## Sn₂Pd₉V (space group P4/mmm), silicon replacing tin, on 1 of 4 sublattice sites
DFT-LDA results
remark: doubtful: it includes the strain energy of another functional's geometry
substitutional energy: 0.30 eV